When LiCa2CoN2 (Pmmm) (transition: Néel) is calculated with r²SCAN linear response, the Curie-Weiss temperature from linear response is -1044 K, the spin-wave bandwidth (linear response) is 537 meV and the linear-response magnon speed is 281.7 km/s.
We ran PBE linear response on MnPtBe2 (Fm-3m) (transition: Curie) and found that its Curie-Weiss temperature from linear response is 245 K.
We ran r²SCAN linear response on CsVF3 (P63/mmc) (transition: Néel) and found that its Curie-Weiss temperature from linear response is -475 K, its spin-wave bandwidth (linear response) is 112 meV and its linear-response magnon speed is 46.4 km/s.
When CoO2 (I-42d) is calculated with r²SCAN linear response, the Curie-Weiss temperature from linear response is -2169 K.
We ran PBE linear response on Fe2AlB2 MAB phase (transition: Curie) and found that its Curie-Weiss temperature from linear response is 703 K and its spin-wave bandwidth (linear response) is 716 meV.
We ran PBE linear response on Mn2Pt5Zn (P4/mmm) (transition: Néel) and found that its Curie-Weiss temperature from linear response is -1107 K.
We ran r²SCAN linear response on Ba2FeWO6 (P4mm) (transition: Néel) and found that its Curie-Weiss temperature from linear response is -325 K.
When Sr2Ni2O3F2 (Fmmm) (transition: Néel) is calculated with r²SCAN linear response, the Curie-Weiss temperature from linear response is -613 K, the spin-wave bandwidth (linear response) is 218 meV and the linear-response magnon speed is 72.3 km/s.
When ilmenite-type NiMnO3 (transition: Curie) is calculated with PBE+U linear response, the Curie-Weiss temperature from linear response is -75 K, the spin-wave bandwidth (linear response) is 72 meV and the Dsw (linear response) is 435 meV Å².
Experiment gives RbNiF3 (6H, P63/mmc) a Curie-Weiss temperature of -130 K. We ran r²SCAN linear response on cubic RbNiF3 (Pm-3m) (transition: Néel) and found that its Curie-Weiss temperature from linear response is -365 K, its spin-wave bandwidth (linear response) is 97 meV and its linear-response magnon speed is 34.9 km/s.
When Rb2MnTiCl6 (C2/m) (transition: Néel) is calculated with r²SCAN linear response, the Curie-Weiss temperature from linear response is -239 K and the spin-wave bandwidth (linear response) is 125 meV.
When CaMnPF (P4/nmm) is calculated with r²SCAN linear response, the Curie-Weiss temperature from linear response is -3532 K.
We ran r²SCAN linear response on CsMnO2 (I-42d) (transition: Curie) and found that its Curie-Weiss temperature from linear response is 617 K and its spin-wave bandwidth (linear response) is 200 meV.
When CsCuF3 (I4/mcm) (transition: Néel) is calculated with PBE+U linear response, the Curie-Weiss temperature from linear response is -224 K, the spin-wave bandwidth (linear response) is 143 meV and the linear-response magnon speed is 83.6 km/s.
We ran r²SCAN linear response on CsCoFeO4 (I-4) (transition: Curie) and found that its Curie-Weiss temperature from linear response is -2228 K and its spin-wave bandwidth (linear response) is 306 meV.
When RbCoCl3 (P4/mmm) (transition: Néel) is calculated with PBE+U linear response, the Curie-Weiss temperature from linear response is -333 K, the spin-wave bandwidth (linear response) is 56 meV and the linear-response magnon speed is 25.7 km/s.